Computed values

| compound | system | theory | remark | energy barrier measured from the isolated adsorbed reactants [eV] |
|---|---|---|---|---|
| the reaction MoOCl4* + SiH3* → MoOCl3* + SiH3Cl* on Si-terminated Mo5Si3(110) | - | rev-vdW-DF2 | this method missed its lab check; further bonds break past the saddle | 1.67 |
| surface reaction TaHBr4* + H* → TaBr4* + H2* on the Al-terminated Al3Ta(110) surface | - | rev-vdW-DF2 | this method missed its lab check | 1.17 |
| TiF4* + AlCl2* -> AlCl2F* + TiF3* on γ-TiAl(110) with Al termination | - | RPBE//rev-vdW-DF2 | - | 0.59 |
| reaction Ru(Me-amd)2* + O* → Ru(CH3NC(CH2)NCH3)(Me-amd)* + OH* on Ru(10-11) | Me-amd: N,N'-dimethylacetamidinate | rev-vdW-DF2 | this method missed its lab check; a lower path, on which other bonds change too, may exist | 1.44 |